{"formula": "C18H10Cl2N2O4", "sg": "P21/c", "case": "at 6 GPa", "xc": "r2SCAN+D3(BJ)", "theoretical band gap [eV]": 0.0}
{"formula": "hexagonal Co6BPb2", "sg": "P-62m", "xc": "MVS", "theoretical band gap [eV]": 0.0}
{"formula": "hexagonal PdTi6Se2", "sg": "P-62m", "xc": "HSE06 hybrid DFT", "theoretical band gap [eV]": 0.0}
{"formula": "orthorhombic Zn4Pd3CuBa2", "sg": "C222", "case": "-1% [100] uniaxial strain", "xc": "HSE06 hybrid DFT", "theoretical band gap [eV]": 0.0}
{"formula": "trigonal SnTiHfS6", "sg": "P3m1", "xc": "r2SCAN+rVV10", "theoretical band gap [eV]": 0.7}
{"formula": "Ca2Co2N3", "sg": "C2/m", "xc": "MVS", "theoretical band gap [eV]": 0.0}
{"formula": "tetragonal SnNiCo2", "sg": "P4/mmm", "case": "fixed Co2NiGa cell", "xc": "DFT (PBEsol)", "theoretical band gap [eV]": 0.0}
{"formula": "monoclinic Ga2In2STe5", "sg": "Cm", "case": "+1.5% biaxial strain parallel to (100)", "xc": "HSE06 hybrid DFT", "theoretical band gap [eV]": 0.7}